First-principles data

Sn2Ni2NbSc(001) surface in I-42d, tetragonal, spin-unpolarized
functional: DFT (r2SCAN)
remark: may be polar
surface energy σ: 2.0 J/m²

BaPt4In4 in P42/nmc
functional: DFT (r2SCAN)
E_form: -0.7 eV per atom

USn2 in Cmmm, (131) surface
functional: DFT (r2SCAN)
surface energy σ: 0.9 J/m²

PtS in P42/m
functional: hybrid DFT (HSE06)
calculated electronic band gap: 1.3 eV
measured: PtS (P42/mmc): band gap = 0.64 eV (thermal gap)